First-principles data

Calculations on C16H28CoN10O10 (No. 2) with r2SCAN+rVV10 shifted to the HSE06 gap yield a direct absorption edge (α = 1 μm⁻¹) of 6.24 eV, a calculated onset–gap separation (E_onset − E_gap) of 1.52 eV, a direct absorption edge (α = 10 μm⁻¹) of 7.65 eV, an α_direct at λ = 589 nm of 0.00 per μm and a photovoltaic efficiency limit of a 0.5 μm film from direct optical transitions of 0.0 %.
Calculations on RbLaMgBr6 (P-31c) with r2SCAN+rVV10 shifted to the HSE06 gap yield a direct absorption edge (α = 1 μm⁻¹) of 5.51 eV, a calculated onset–gap separation (E_onset − E_gap) of 0.03 eV, a direct absorption edge (α = 10 μm⁻¹) of 5.63 eV, an α_direct at λ = 589 nm of 0.00 per μm and a photovoltaic efficiency limit of a 0.5 μm film from direct optical transitions of 0.0 %.